Simulation summary

monoclinic ordered Co2Si0.75Ge0.25 (Pm, no. 6), antiferromagnetic order between adjacent (010) planes / DFT-PBEsol / atomic volume 10 Å3/atom
rhombohedral LiNbS3 (R-3, no. 148), +0.75% strain applied along the [1-100] axis / HSE06@PBE / calculated direct gap Eg,dir 2.097 eV
S4SnTi, two-dimensional (2D) nanosheet / WC / DOS within ~0.2 eV of EF 0.144 states/eV per atom
orthorhombic ordered Sc0.75In0.25N (Pmmm, no. 47) / PET-MAD-S 1.6 (machine-learned potential) / E_f -1.6 eV atom⁻¹
monoclinic EuO2Sr (Pm, no. 6) / DFT-r2SCAN / magnetic moment per atom 1.7 μ_B/atom
trigonal ordered CuGa0.5Al0.5O2 (P-3m1, no. 164) / DFT-PBEsol / E_f -1.7 eV atom⁻¹
TiPt2NiSi4 (Pm) / DFT-PBEsol (remark: doubtful: it includes the strain energy of another functional's geometry) / E_f -0.6 eV atom⁻¹
rhombohedral Cu6Pt (R-3m, no. 166), -3% biaxial strain parallel to (0001) / WC / DOS within ~0.2 eV of EF 0.321 states/eV per atom